We ran detailed balance with unit sticking on r2SCAN+rVV10//rev-vdW-DF2 on AlH2Cp adsorbed on Al/Cu-terminated θ-CuAl2(101) (remark: the same calculation in rev-vdW-DF2 missed its lab check on binding energies) and found that its log10 of the desorption rate constant in s⁻¹ (200 °C) is -1.3, its log10 of the desorption rate constant in s⁻¹ (300 °C) is 2.0 and its log10 of the desorption rate constant in s⁻¹ (400 °C) is 4.2.

We ran detailed balance with unit sticking on rev-vdW-DF2 on surface-bound AlCl3 on aluminum-terminated Ni2Al3(10-11) (remark: this method missed its lab check on binding energies) and found that its log10 of the desorption rate constant in s⁻¹ (200 °C) is -10.1, its log10 of the desorption rate constant in s⁻¹ (300 °C) is -5.5 and its log10 of the desorption rate constant in s⁻¹ (400 °C) is -2.4.

When the CH2CHCHCH2/Ir(100) adsorption system is calculated with detailed balance with unit sticking on r2SCAN+rVV10//rev-vdW-DF2 (remark: the same calculation in rev-vdW-DF2 missed its lab check on binding energies), the log10 of the desorption rate constant in s⁻¹ (200 °C) is -18.0, the log10 of the desorption rate constant in s⁻¹ (300 °C) is -11.7 and the log10 of the desorption rate constant in s⁻¹ (400 °C) is -7.3.

When HCl adsorbate on Al/Cu-terminated η2-CuAl(001) slab (axes b < c < a) is calculated with detailed balance with unit sticking on rev-vdW-DF2 (remark: this method missed its lab check on binding energies), the log10 of the desorption rate constant in s⁻¹ (200 °C) is 11.0, the log10 of the desorption rate constant in s⁻¹ (300 °C) is 11.5 and the log10 of the desorption rate constant in s⁻¹ (400 °C) is 11.9.

When C2H2 on Co/Si-terminated CoSi2(110) is calculated with detailed balance with unit sticking on rev-vdW-DF2 (remark: this method missed its lab check on binding energies), the log10 of the desorption rate constant in s⁻¹ (200 °C) is -10.1, the log10 of the desorption rate constant in s⁻¹ (300 °C) is -5.3 and the log10 of the desorption rate constant in s⁻¹ (400 °C) is -2.0.

We ran detailed balance with unit sticking on rev-vdW-DF2 on OCHCHCO adsorbed on Rh(100) (remark: this method missed its lab check on binding energies) and found that its log10 of the desorption rate constant in s⁻¹ (200 °C) is -11.5, its log10 of the desorption rate constant in s⁻¹ (300 °C) is -6.1 and its log10 of the desorption rate constant in s⁻¹ (400 °C) is -2.3.

We ran detailed balance with unit sticking on r2SCAN+rVV10//rev-vdW-DF2 on MoH2Cp2 adsorbed on Mo(111) (remark: the same calculation in rev-vdW-DF2 missed its lab check on binding energies; an adsorbate's ring lies on the surface, and has nearly left its metal; some starts fell apart, so it may be short-lived) and found that its log10 of the desorption rate constant in s⁻¹ (200 °C) is -44.9, its log10 of the desorption rate constant in s⁻¹ (300 °C) is -34.0 and its log10 of the desorption rate constant in s⁻¹ (400 °C) is -26.3.

When SiCl2F2 adsorbed on Si-terminated ZrSi2(021) (axes c < a < b) is calculated with detailed balance with unit sticking on r2SCAN+rVV10//rev-vdW-DF2 (remark: the same calculation in rev-vdW-DF2 missed its lab check on binding energies), the log10 of the desorption rate constant in s⁻¹ (200 °C) is 13.2, the log10 of the desorption rate constant in s⁻¹ (300 °C) is 13.6 and the log10 of the desorption rate constant in s⁻¹ (400 °C) is 13.8.